Computed values

C$_{5}$H$_{12}$MgN$_{2}$O$_{9}$ [P$\bar{1}$, triclinic] by r2SCAN+rVV10 => field gradient Vzz (Mg) 0.81 ×10²¹ V/m², field gradient's asymmetry (Mg) 0.40, quadrupole coupling size (Mg) 3.92 MHz, highest NQR line (Mg) 1.14 MHz
H$_{8}$K$_{3}$Mo [I$\bar{4}$2m, tetragonal] by r²SCAN => electron density of states mass 3.5 m_e, effective density of conduction states at 300 K 1.7e+20 per cm³, distance to the next conduction band of its spin 1.61 eV, hole mass 36 m_e, hole density of states mass 17 m_e, effective density of valence states at 300 K 1.7e+21 per cm³
Bi$_{4}$CaIn$_{3}$ [C2/m, monoclinic] by r2SCAN+rVV10 => field gradient Vzz (Ca) -0.96 ×10²¹ V/m², field gradient's asymmetry (Ca) 0.51, quadrupole coupling size (Ca) 0.944 MHz, highest NQR line (Ca) 0.197 MHz
Mg$_{3}$Rh$_{4}$Ta [Pmmm, orthorhombic] by r²SCAN => calculated band gap 0.00 eV